Relaxed structures from a DFT study of interstitial N at the C core of the Lomer edge dislocation in SiC (F-43m)

They can include metastable forms and reference structures, such as a clean host or a free molecule. Learned potentials proposed many of the starting structures, and made any amorphous part.

The defect in the dipole's cell (C280NSi280, net moment 1 μB), relaxed in r2SCAN:
561
Lattice="15.3561 -15.482 -1.5404 15.3562 15.482 1.5401 0 0 12.3218" pbc="T T T"
Si 15.326 -13.811 0
C 16.98 -12.718 0
C 13.93 -12.641 -0.001
Si 15.759 -9.384 0.006
Si 18.833 -9.437 0.003
Si 12.748 -9.309 0.007
Si 9.728 -9.221 -0.003
C 14.284 -8.256 0.006
C 17.32 -8.296 0.004
C 20.433 -8.35 0.003
C 8.188 -8.207 -0.001
C 11.268 -8.214 0.001
Si 6.648 -5.169 0.001
Si 9.722 -5.167 0.001
Si 12.728 -5.075 0.002
Si 15.723 -4.988 0.003
Si 18.806 -4.952 0.005
Si 21.946 -4.891 0.009
Si 25.112 -4.878 0.002
C 8.185 -4.181 0.001
C 5.178 -4.064 0.002
C 11.191 -4.063 0.001
C 14.154 -3.908 0.002
C 17.201 -3.861 0.003
C 20.317 -3.801 0.007
C 26.751 -3.79 0.002
C 23.51 -3.716 0.014
Si 7.038 -1.043 0.001
Si 9.334 -1.042 0.001
Si 4.184 -0.677 0.001
Si 12.188 -0.677 0.001
Si 1.137 -0.576 -0.001
Si 15.236 -0.582 0
Si 18.337 -0.515 -0.001
Si 28.745 -0.497 -0.008
Si 21.528 -0.368 -0.007
Si 25.531 -0.378 -0.02
C 15.076 -14.898 1.541
Si 14.083 -11.557 1.541
Si 17.131 -11.626 1.541
C 18.766 -10.557 1.541
C 15.673 -10.483 1.541
C 12.683 -10.371 1.541
Si 8.187 -7.195 1.541
Si 11.268 -7.192 1.541
Si 14.289 -7.189 1.542
Si 17.326 -7.187 1.542
Si 20.431 -7.204 1.544
Si 23.541 -7.204 1.542
C 6.641 -6.185 1.541
C 9.73 -6.183 1.541
C 12.773 -6.122 1.541
C 15.787 -6.077 1.542
C 18.863 -6.074 1.544
C 21.979 -6.04 1.546
Si 8.185 -3.178 1.541
Si 5.251 -3.02 1.541
Si 11.12 -3.019 1.541
Si 14.033 -2.822 1.541
Si 17.087 -2.758 1.541
Si 20.245 -2.668 1.541
Si 26.835 -2.661 1.539
Si 23.53 -2.54 1.54
C 6.77 -2.051 1.541
C 9.601 -2.051 1.541
C 3.933 -1.758 1.541
C 12.439 -1.759 1.541
C 15.456 -1.669 1.541
C 18.549 -1.611 1.54
C 28.533 -1.597 1.535
C 21.761 -1.482 1.539
C 25.323 -1.478 1.537
Si 6.24 1.437 1.541
Si 10.136 1.437 1.541
Si 3.057 1.602 1.541
Si 13.32 1.6 1.541
Si 16.409 1.663 1.541
Si 19.432 1.755 1.54
Si 27.662 1.768 1.527
Si 22.258 2.072 1.537
Si 24.843 2.075 1.537
C 8.189 2.412 1.541
C 4.788 2.659 1.541
C 11.589 2.658 1.541
C 14.755 2.76 1.541
C 17.809 2.829 1.541
C 20.701 3.039 1.54
C 26.395 3.05 1.539
C 23.549 3.307 1.535
Si 6.624 5.95 1.542
Si 9.751 5.951 1.541
Si 12.899 6.045 1.541
Si 15.979 6.088 1.542
Si 18.99 6.159 1.542
Si 22.008 6.255 1.536
C 8.186 7.116 1.542
C 11.297 7.136 1.541
C 14.414 7.182 1.541
C 17.452 7.218 1.542
C 20.466 7.261 1.538
Si 18.998 10.405 1.541
Si 12.911 10.539 1.541
Si 15.996 10.503 1.537
C 14.512 11.64 1.533
C 17.57 11.575 1.541
Si 15.326 -13.811 3.082
C 16.98 -12.718 3.081
C 13.93 -12.641 3.083
Si 15.759 -9.385 3.076
Si 18.833 -9.438 3.079
Si 12.748 -9.31 3.075
Si 9.729 -9.221 3.085
C 20.432 -8.353 3.08
C 14.284 -8.257 3.077
C 17.32 -8.298 3.078
C 8.188 -8.208 3.083
C 11.268 -8.214 3.081
Si 6.649 -5.168 3.081
Si 9.723 -5.167 3.081
Si 12.73 -5.074 3.081
Si 15.728 -4.986 3.081
Si 18.816 -4.946 3.081
Si 21.959 -4.88 3.081
Si 25.12 -4.873 3.081
C 8.185 -4.181 3.081
C 5.179 -4.063 3.081
C 11.192 -4.062 3.081
C 14.158 -3.907 3.081
C 17.21 -3.857 3.081
C 20.333 -3.79 3.081
C 26.75 -3.784 3.081
C 23.539 -3.691 3.081
Si 7.037 -1.042 3.081
Si 9.335 -1.041 3.081
Si 4.181 -0.677 3.081
Si 12.192 -0.677 3.081
Si 1.132 -0.577 3.081
Si 15.242 -0.582 3.081
Si 18.347 -0.516 3.081
Si 28.74 -0.506 3.081
Si 21.545 -0.369 3.081
Si 25.543 -0.367 3.081
C 5.901 0.378 3.081
C 10.473 0.378 3.081
C 2.806 0.519 3.081
C 13.569 0.516 3.081
C 16.656 0.577 3.081
C 19.755 0.67 3.081
C 27.335 0.681 3.081
C 22.728 1.06 3.081
C 24.367 1.062 3.081
Si 8.188 3.581 3.081
Si 4.913 3.765 3.081
Si 11.464 3.764 3.081
Si 14.603 3.853 3.081
Si 17.653 3.917 3.081
Si 20.608 4.09 3.081
Si 26.486 4.098 3.081
Si 23.548 4.271 3.081
C 6.599 4.787 3.081
C 9.778 4.788 3.081
C 12.967 4.926 3.081
C 16.063 4.994 3.081
C 19.053 5.103 3.081
C 22.017 5.254 3.081
C 25.075 5.259 3.081
Si 11.295 8.285 3.081
Si 14.404 8.294 3.081
Si 17.441 8.288 3.08
Si 20.462 8.283 3.081
C 12.865 9.413 3.082
C 15.941 9.408 3.079
C 18.957 9.356 3.081
C 9.741 9.451 3.082
Si 14.637 12.735 3.079
Si 17.693 12.662 3.081
C 16.273 13.817 3.08
C 15.085 -14.892 4.625
Si 17.145 -11.619 4.618
Si 14.113 -11.534 4.609
C 18.774 -10.554 4.62
C 15.692 -10.469 4.613
C 12.705 -10.354 4.61
Si 8.187 -7.192 4.622
Si 11.271 -7.191 4.62
Si 14.29 -7.192 4.618
Si 17.326 -7.188 4.618
Si 20.432 -7.204 4.618
Si 23.541 -7.204 4.62
C 6.641 -6.184 4.621
C 9.732 -6.182 4.621
C 12.775 -6.121 4.62
C 15.787 -6.08 4.619
C 18.863 -6.075 4.618
C 21.98 -6.041 4.616
Si 8.186 -3.178 4.621
Si 5.251 -3.02 4.621
Si 11.12 -3.019 4.621
Si 14.034 -2.822 4.621
Si 17.087 -2.758 4.621
Si 20.245 -2.668 4.621
Si 26.835 -2.661 4.623
Si 23.53 -2.54 4.622
C 6.771 -2.051 4.621
C 9.601 -2.051 4.621
C 3.933 -1.758 4.621
C 12.439 -1.759 4.621
C 15.456 -1.67 4.622
C 18.549 -1.611 4.622
C 28.532 -1.597 4.627
C 21.761 -1.482 4.624
C 25.323 -1.478 4.625
Si 6.24 1.437 4.621
Si 10.136 1.437 4.621
Si 3.057 1.602 4.621
Si 13.32 1.6 4.621
Si 16.409 1.663 4.621
Si 19.432 1.755 4.622
Si 27.662 1.768 4.635
Si 22.258 2.072 4.625
Si 24.843 2.075 4.625
C 8.189 2.412 4.621
C 4.788 2.659 4.621
C 11.59 2.658 4.621
C 14.755 2.76 4.621
C 17.809 2.829 4.621
C 20.701 3.039 4.622
C 26.395 3.05 4.623
C 23.549 3.306 4.627
Si 6.624 5.949 4.621
Si 9.752 5.951 4.621
Si 12.9 6.045 4.621
Si 15.979 6.088 4.62
Si 18.99 6.16 4.62
Si 22.008 6.255 4.627
C 8.188 7.115 4.621
C 11.298 7.135 4.621
C 14.415 7.182 4.621
C 17.451 7.219 4.62
C 20.466 7.261 4.624
Si 18.998 10.406 4.621
Si 12.912 10.54 4.621
Si 15.999 10.499 4.621
C 14.517 11.632 4.621
C 17.57 11.576 4.621
C 13.996 -12.597 6.145
C 23.51 -3.716 6.148
Si 15.368 -13.795 6.16
C 17.008 -12.708 6.16
Si 15.765 -9.382 6.157
Si 18.838 -9.435 6.16
Si 12.754 -9.309 6.157
Si 9.733 -9.215 6.163
C 14.288 -8.256 6.159
C 17.324 -8.295 6.159
C 20.435 -8.349 6.16
C 8.189 -8.205 6.162
C 11.274 -8.212 6.161
Si 6.648 -5.168 6.161
Si 9.723 -5.167 6.161
Si 12.729 -5.076 6.161
Si 15.723 -4.99 6.159
Si 18.806 -4.953 6.157
Si 21.946 -4.891 6.153
Si 25.112 -4.878 6.16
C 8.185 -4.181 6.161
C 5.178 -4.063 6.161
C 11.192 -4.063 6.161
C 14.155 -3.909 6.16
C 17.201 -3.863 6.159
C 20.317 -3.801 6.154
C 26.751 -3.79 6.16
Si 7.038 -1.043 6.161
Si 9.334 -1.042 6.162
Si 4.184 -0.677 6.162
Si 12.189 -0.677 6.162
Si 1.137 -0.576 6.163
Si 15.236 -0.582 6.162
Si 18.337 -0.516 6.163
Si 28.745 -0.497 6.17
Si 21.528 -0.368 6.169
Si 25.531 -0.378 6.182
C 5.904 0.378 6.162
C 10.47 0.378 6.162
C 2.811 0.52 6.163
C 13.565 0.517 6.162
C 16.649 0.579 6.163
C 19.746 0.673 6.164
C 27.35 0.696 6.212
C 22.734 1.052 6.17
C 24.37 1.058 6.175
Si 8.19 3.582 6.161
Si 4.919 3.766 6.161
Si 11.462 3.765 6.161
Si 14.598 3.855 6.16
Si 17.646 3.92 6.16
Si 20.599 4.094 6.16
Si 26.516 4.118 6.152
Si 23.555 4.251 6.181
C 6.603 4.788 6.161
C 9.777 4.789 6.161
C 12.965 4.927 6.161
C 16.058 4.996 6.16
C 19.047 5.107 6.159
C 22.024 5.243 6.172
C 25.08 5.252 6.169
Si 11.295 8.285 6.161
Si 14.404 8.294 6.161
Si 17.441 8.288 6.162
Si 20.46 8.286 6.162
C 12.865 9.413 6.161
C 15.941 9.407 6.163
C 18.955 9.358 6.162
C 9.741 9.451 6.16
Si 14.637 12.735 6.164
Si 17.693 12.662 6.162
C 16.273 13.817 6.162
C 25.25 -1.588 7.645
C 15.157 -14.884 7.702
Si 17.153 -11.616 7.702
Si 14.123 -11.528 7.702
C 18.779 -10.551 7.702
C 15.7 -10.465 7.702
C 12.71 -10.353 7.702
Si 8.187 -7.191 7.702
Si 11.272 -7.191 7.702
Si 14.29 -7.193 7.701
Si 17.326 -7.188 7.701
Si 20.43 -7.203 7.701
Si 23.538 -7.204 7.701
C 6.641 -6.183 7.702
C 9.733 -6.182 7.702
C 12.775 -6.122 7.701
C 15.785 -6.08 7.701
C 18.861 -6.074 7.7
C 21.977 -6.038 7.7
Si 8.185 -3.179 7.701
Si 5.251 -3.021 7.701
Si 11.117 -3.021 7.701
Si 14.024 -2.825 7.701
Si 17.068 -2.765 7.699
Si 20.209 -2.683 7.692
Si 26.824 -2.673 7.702
Si 23.473 -2.575 7.681
C 6.77 -2.052 7.701
C 9.599 -2.052 7.701
C 3.935 -1.759 7.702
C 12.432 -1.759 7.702
C 15.441 -1.67 7.702
C 18.516 -1.615 7.701
C 28.52 -1.561 7.727
C 21.693 -1.496 7.697
Si 6.25 1.438 7.701
Si 10.131 1.438 7.701
Si 3.078 1.606 7.701
Si 13.31 1.601 7.701
Si 16.391 1.667 7.701
Si 19.401 1.761 7.701
Si 27.766 1.836 7.719
Si 22.223 2.072 7.689
Si 24.952 2.09 7.679
C 8.191 2.411 7.701
C 4.8 2.661 7.701
C 11.585 2.659 7.702
C 14.744 2.762 7.701
C 17.79 2.836 7.7
C 20.68 3.048 7.695
C 26.469 3.09 7.691
C 23.575 3.253 7.731
Si 6.626 5.951 7.701
Si 9.752 5.951 7.701
Si 12.899 6.045 7.702
Si 15.978 6.088 7.701
Si 18.99 6.159 7.701
Si 22.007 6.259 7.705
C 8.187 7.116 7.701
C 11.296 7.136 7.702
C 14.413 7.182 7.702
C 17.451 7.218 7.702
C 20.464 7.263 7.703
Si 18.997 10.406 7.701
Si 12.911 10.539 7.702
Si 15.996 10.502 7.705
C 14.512 11.64 7.71
C 17.569 11.576 7.702
Si 15.368 -13.794 9.244
C 17.008 -12.708 9.243
Si 15.765 -9.382 9.246
Si 18.837 -9.435 9.243
Si 12.753 -9.309 9.246
Si 9.733 -9.215 9.241
C 14.288 -8.256 9.244
C 17.324 -8.295 9.244
C 20.434 -8.349 9.243
C 8.189 -8.204 9.241
C 11.273 -8.212 9.243
Si 6.648 -5.168 9.242
Si 9.722 -5.167 9.242
Si 12.728 -5.076 9.242
Si 15.721 -4.99 9.242
Si 18.803 -4.952 9.242
Si 21.94 -4.887 9.242
Si 25.105 -4.878 9.242
C 8.185 -4.181 9.242
C 5.178 -4.063 9.242
C 11.191 -4.063 9.242
C 14.153 -3.908 9.242
C 17.197 -3.862 9.242
C 20.311 -3.798 9.242
C 26.742 -3.79 9.242
C 23.508 -3.705 9.242
Si 7.041 -1.045 9.242
Si 9.333 -1.044 9.242
Si 4.2 -0.677 9.242
Si 12.177 -0.678 9.242
Si 25.038 -0.696 9.242
Si 1.179 -0.573 9.242
Si 15.203 -0.583 9.242
Si 18.246 -0.52 9.242
Si 21.279 -0.409 9.242
Si 28.811 -0.43 9.242
C 5.915 0.379 9.242
C 10.463 0.378 9.242
C 23.645 0.418 9.242
C 2.838 0.524 9.242
C 13.546 0.518 9.242
C 16.599 0.581 9.242
C 19.606 0.669 9.242
N 27.766 0.946 9.242
C 22.355 1.026 9.242
C 24.945 1.114 9.242
Si 8.191 3.582 9.242
Si 4.923 3.768 9.242
Si 11.461 3.765 9.242
Si 14.596 3.855 9.242
Si 17.644 3.921 9.242
Si 20.603 4.093 9.242
Si 26.515 4.127 9.242
Si 23.561 4.259 9.242
C 6.604 4.79 9.242
C 9.777 4.789 9.242
C 12.963 4.927 9.242
C 16.057 4.997 9.242
C 19.048 5.105 9.242
C 22.025 5.246 9.242
C 25.082 5.261 9.242
Si 11.293 8.285 9.242
Si 14.403 8.293 9.242
Si 17.441 8.286 9.242
Si 20.46 8.287 9.242
C 12.862 9.413 9.242
C 15.941 9.405 9.243
C 18.954 9.358 9.242
C 9.736 9.451 9.242
Si 17.695 12.661 9.241
C 16.278 13.82 9.244
C 13.996 -12.596 9.259
Si 14.631 12.748 9.253
C 15.086 -14.892 10.778
Si 17.145 -11.619 10.785
Si 14.113 -11.533 10.795
C 18.774 -10.552 10.784
C 15.693 -10.468 10.79
C 12.705 -10.354 10.794
Si 8.186 -7.192 10.782
Si 11.27 -7.191 10.783
Si 14.288 -7.192 10.785
Si 17.324 -7.188 10.785
Si 20.429 -7.203 10.784
Si 23.537 -7.204 10.783
C 6.64 -6.184 10.782
C 9.731 -6.182 10.783
C 12.774 -6.121 10.783
C 15.785 -6.08 10.784
C 18.86 -6.074 10.785
C 21.976 -6.038 10.785
Si 8.184 -3.179 10.783
Si 5.251 -3.021 10.783
Si 11.117 -3.021 10.783
Si 14.024 -2.824 10.783
Si 17.068 -2.764 10.785
Si 20.209 -2.683 10.792
Si 26.824 -2.673 10.782
Si 23.473 -2.575 10.803
C 6.77 -2.052 10.783
C 9.599 -2.052 10.783
C 3.935 -1.759 10.782
C 12.432 -1.759 10.782
C 15.44 -1.67 10.782
C 18.516 -1.615 10.783
C 25.25 -1.588 10.839
C 28.52 -1.561 10.756
C 21.693 -1.496 10.787
Si 6.25 1.438 10.783
Si 10.131 1.438 10.783
Si 3.078 1.606 10.783
Si 13.31 1.601 10.783
Si 16.391 1.667 10.783
Si 19.401 1.761 10.783
Si 27.766 1.836 10.765
Si 22.223 2.072 10.795
Si 24.952 2.091 10.805
C 8.19 2.412 10.783
C 4.8 2.661 10.783
C 11.584 2.659 10.783
C 14.744 2.762 10.783
C 17.79 2.836 10.784
C 20.68 3.048 10.788
C 26.469 3.09 10.793
C 23.575 3.253 10.752
Si 6.625 5.951 10.783
Si 9.751 5.951 10.783
Si 12.898 6.045 10.783
Si 15.978 6.088 10.783
Si 18.99 6.159 10.783
Si 22.007 6.259 10.779
C 8.186 7.117 10.783
C 11.296 7.136 10.783
C 14.413 7.182 10.783
C 17.451 7.218 10.782
C 20.464 7.263 10.781
Si 18.997 10.406 10.782
Si 12.909 10.539 10.782
Si 15.997 10.5 10.782
C 14.513 11.634 10.782
C 17.569 11.575 10.782
C 5.904 0.379 12.322
C 10.47 0.378 12.322
C 2.812 0.52 12.321
C 13.565 0.517 12.322
C 16.649 0.579 12.321
C 19.746 0.673 12.32
C 27.35 0.696 12.272
C 22.734 1.052 12.314
C 24.37 1.058 12.309
Si 8.19 3.582 12.323
Si 4.919 3.767 12.324
Si 11.462 3.765 12.323
Si 14.598 3.854 12.324
Si 17.646 3.92 12.324
Si 20.599 4.094 12.323
Si 26.516 4.118 12.332
Si 23.556 4.251 12.303
C 6.602 4.789 12.323
C 9.777 4.789 12.323
C 12.964 4.927 12.323
C 16.058 4.996 12.324
C 19.047 5.107 12.325
C 22.024 5.243 12.312
C 25.08 5.252 12.315
Si 11.293 8.285 12.323
Si 14.403 8.294 12.323
Si 17.441 8.286 12.323
Si 20.46 8.286 12.322
C 12.862 9.413 12.322
C 15.941 9.405 12.322
C 18.955 9.358 12.322
C 9.736 9.451 12.323
Si 14.631 12.749 12.312
Si 17.695 12.66 12.323
C 16.278 13.819 12.32
